DFT results

When an atomically thin sheet of ordered Mo0.5W0.5S2 is calculated with Stillinger-Weber (force field) (remark: doubtful: the cell and its end members may not have kept one structure), the mixing energy relative to isostructural MoS2 and WS2 sheets is 0.067 meV atom⁻¹.

We ran DFT (PBE) on a (11-20)-oriented surface of TlGaPAs (space group P3m1, #156) (4.1 Å film) (remark: doubtful: it includes the strain energy of another functional's geometry) and found that its E_surf is 0.3 J m⁻².

We ran DFT (PBE) on the (11-20) surface of In2AsSb (space group P3m1) (6.8 Å film) and found that its average distance from each atom to its closest neighbor is 2.714 angstrom, its film thickness (nucleus to nucleus) is 5.232 angstrom and its minimum interatomic distance is 2.642 angstrom.

We ran DFT (PBE) on a (010)-oriented surface of TaNb2N3 (space group Amm2, #38) (5.9 Å film) and found that its calculated E_g is 0.0 eV.

When the (110) surface of SnSiGe2 (space group I-42d) (8.4 Å film, hydrogen-capped) is calculated with HSE06@PBE, the calculated minimum vertical band gap is 1.724 eV.

When ordered InTe0.5Se0.25S0.25 (space group Pm, #6) is calculated with revPBE+D3(BJ) (remark: doubtful: it includes the strain energy of another functional's geometry), the heat of formation is -0.4 eV/atom.

We ran HSE06@PBE on an atomically thin sheet of PbSeO3 (space group P21/m, #11) (2 layers) and found that its electron affinity (EA) is 2.3 eV.

When a (11-20)-oriented surface of ordered AlP0.2As0.6Sb0.2 (space group R3m, #160) (8.2 Å film) is calculated with DFT (PBE), the calculated E_g is 1.0 eV.

When a neutral vacancy on the indium sublattice (V_In) (site 4 of 8) in ordered InTe0.125S0.125Se0.75 (space group P3m1, #156) (48-atom cell) is calculated with PBEsol+D3 (remark: doubtful), the net spin magnetisation per cell is 0.374 μB and the largest atomic spin magnetic moment is 0.077 μB.

We ran DFT (PBEsol) on a (11-20)-oriented surface of PdCoO2 delafossite (5.6 Å film) and found that its E_surf is 1.8 J m⁻².

When a chlorine-for-oxygen substitution (Cl_O) in ilmenite-type LiAsO3 (1 in 24) is calculated with DFT (r2SCAN) (remark: doubtful: the cells may differ in a second way, such as a distortion that only some of them made, so their differences needn't come from the stated change), the a-axis length is 4.925 angstrom, the unit cell dimension c is 15.08 angstrom, the mean distance between the dopant and its 3 nearest neighbours is 2.458 angstrom and the per-atom volume change ΔV/V_0 is 7.963 %.

We ran PBE+D3(BJ) on WTaSe3Te (space group P3m1, #156) and found that its a-axis length is 3.399 angstrom and its unit cell dimension c is 13.00 angstrom.

We ran DFT (LDA) on the (100) surface of AgLiS (space group Cmcm) (9.0 Å film) and found that its ionisation energy is 5.4 eV.

When a neutral rubidium self-interstitial (Rb_i) in vacancy-ordered double perovskite Rb2WCl6 (space group Fm-3m, #225) (36-atom cell, from the pure elements) is calculated with DFT (r2SCAN), the formation energy is 0.0 eV.

We ran PET-OMat-S (machine-learned potential) on a (11-20)-oriented surface of MgY2C2 (space group P-6m2, #187) (3.7 Å film) and found that its E_surf is 0.7 J m⁻².

We ran DFT (PBE) on YInScAlN4 (space group P2/m, #10) and found that its cell volume per atom is 12 Å^3/atom.

We ran DFT (PBE) on Pd substituting for Ru in Ru2FeSi (space group Fm-3m) (1 in 16) and found that its D(E) averaged from about 0.4 eV below to about 0.4 eV above E_F is 0.664 states/eV per atom, its spin polarisation of the electronic states near the Fermi level is 16.88 %, its net spin magnetisation per cell is 32.74 μB and its largest atomic spin magnetic moment is 3.059 μB.

We ran HSE06@PBE on a (100)-oriented surface of ordered PbSe0.6Te0.4 (space group C2/m, #12) (12.7 Å film) and found that its electron affinity (EA) is 3.7 eV.

We ran DFT (PBE) on a neutral vacancy on the nitrogen sublattice (V_N) in a sheet of AlN (32-atom cell, Al-rich) and found that its formation energy is 3.1 eV.

When ordered InP0.4As0.6 (space group R3m, #160) is calculated with DFT (PBE) (remark: without LO-TO splitting), the highest-frequency Γ mode without LO–TO splitting is 306 cm-1.

We ran r2SCAN+rVV10 on a (010)-oriented surface of MgCd2Te3 (space group Imm2, #44) (20.6 Å film) and found that its electron affinity (EA) is 3.8 eV.

When TaVTeSe7 (space group P1, #1) is calculated with TPSS, the D(E) averaged from about 0.4 eV below to about 0.4 eV above E_F is 0.277 states/eV per atom, the spin polarisation of the electronic states near the Fermi level is 1.17 % and the largest atomic spin magnetic moment is 0.733 μB.

We ran MS2 on the (110) surface of CuZr2 (space group I4/mmm) (4.5 Å film) and found that its E_vac − E_F is 4.0 eV.

We ran DFT (PBEsol) on a (010)-oriented film of TaWSi4 (about 8 Å thick ({001} on the underlying tetragonal axes), with Al for the outermost Si) and found that its E_vac − E_F is 3.3 eV.

We ran DFT (PBE) on a (101)-oriented surface of C16 Zr2Ni (space group I4/mcm, #140) (4.1 Å film) and found that its E_vac − E_F is 3.6 eV.

We ran DFT (PBEsol) on a neutral vacancy on the tellurium sublattice (V_Te) (site 3 of 4) in ordered CdSe0.2Te0.8 (space group Cm, #8) (30-atom cell, from the pure elements) and found that its formation energy is 2.5 eV.

When Ti3Fe5 (space group Im-3m, #229) is calculated with PET-OMat-S (machine-learned potential), the shear modulus (VRH average) is 88.19 GPa, the VRH Young's modulus is 224.5 GPa, the c11 is 287.4 GPa, the c12 is 103.7 GPa, the c44 is 85.84 GPa and the Poisson's ratio (Hill) is 0.273.

When a sheet of Mo3WTe8 is calculated with PET-OMat-S (machine-learned potential), the maximum zone-centre vibrational frequency of the computational cell is 287.1 cm-1.

When a neutral vacancy on the gallium sublattice (V_Ga) (site 1 of 2) in ScInGa2O6 (space group R3, #146) (40-atom cell) is calculated with DFT (r2SCAN), the average displacement of first-nearest-neighbor atoms away from the defect site is 0.223 angstrom and the largest host-atom relaxation distance is 0.320 angstrom.

We ran DFT (r2SCAN) on a (11-20)-oriented surface of ordered HgSe0.5Te0.5 (space group P3m1, #156) (4.4 Å film) and found that its ionisation energy is 5.4 eV.

We ran PBE+D3 on ordered In0.75Ga0.25P0.75As0.125Sb0.125 (space group Cm, #8) (remark: doubtful: so small a gap may close between the k-points) and found that its calculated E_g is 0.0 eV.

When a phosphorus-for-oxygen substitution (P_O) in KSrCO3F (space group P-6m2, #187) (1 in 18) is calculated with DFT (PBEsol), the net spin magnetisation per cell is 1 μB and the largest atomic spin magnetic moment is 0.170 μB.